Calculated properties

Within r²SCAN, an In atom (with a share of the trapped electrons; neighbours O at 2.21, 2.23, 2.29, 2.33 and 2.60 Å; nearest metal Ga at 2.60 Å; 1.83 Å from the defect) at an O vacancy holding one H (charge -1; as H on metal; the missing O was bonded to 2 In and 1 Ga; nearest metals Ga at 1.5 Å, In at 1.8 Å, In at 2.3 Å, Zn at 3.1 Å and Zn at 3.2 Å) in a-InGaZnO4 (cooling rate 3 K/ps) (remark: a learned potential made the glass; it may ionize in a larger cell; metals trap two of the electrons, and in HSE06 such forms are almost never as stable as charge +1) is found to have a sphere-projected s population difference for the same atom (defective minus defect-free) of 0.13.